Calculated properties

[PBE] magnesium hafnate (MgHfO₃) (space group R32): lowest optical phonon at the zone centre (negative if imaginary) = 139.0 cm⁻¹